{"compound": "Li2Mo3S4", "space_group": "#2", "method": "r²SCAN", "density [g/cm³]": 4.80, "cohesive energy [eV/atom]": 4.62}
{"compound": "ullmannite-type IrSbSe", "method": "r²SCAN", "density [g/cm³]": 10.80, "energy above competing phases [meV/atom]": -120, "cohesive energy [eV/atom]": 4.61, "measured": "density 11.04 g/cm³ (pyrite type, 298 K, ordered, X-ray density)"}